beta-GaS (space group P63/mmc)
functional: vdW-DF2
longitudinal elastic wave velocity: 3.68 km s⁻¹
transverse sound velocity: 2.03 km s⁻¹
ΘD: 201 K
observed: Debye temperature = 215 K (hexagonal)

Tl3VS4 (space group #217)
functional: MS2
calculated energy gap: 2.14 eV
observed: band gap = 1.8 eV